Simulation summary

r²SCAN gives NaLaTiO4 (102) (space group P4/nmm, No. 129) (top layer Na, then O, from the bulk band edges) an electron affinity of 2.39 eV.
r²SCAN+rVV10 gives the (101) surface of La2RhBi4 (space group P-4m2) (ending in Bi over RhBi and, on the other side, ending in Bi over Bi and La) a mean surface energy of 0.86 J/m² and a mean tensile surface stress averaged over directions of 1.1 N/m.
HSE06 predicts that the (001) facet of popovite (Cu5O2(AsO4)2) (top layer Cu, then O, from the bulk band edges) has an electron affinity of 4.29 eV.
HSE06 gives nickel diffusing interstitially in 3C-silicon carbide (charge state 0) (remark: this method missed its lab check) a migration barrier (in all three dimensions) of 2.30 eV.